Calculated properties

- ilmenite NiTiO3, Se substituting for Ti, 1 in 8: r2SCAN+rVV10 (remark: not the ground state) net spin moment of the cell 16 μB, largest spin moment on one atom 1.669 μB
- Co1 Ir1 (I4_1/amd), neutral Ir vacancy defect, 36-atom cell: DFT-r2SCAN (remark: doubtful) net spin moment of the cell 36.54 μB